- WRhNi4 in F-43m: HSE06 hybrid DFT (remark: without LO-TO splitting) highest phonon wavenumber at q = 0 (without LO–TO splitting) 452 cm^-1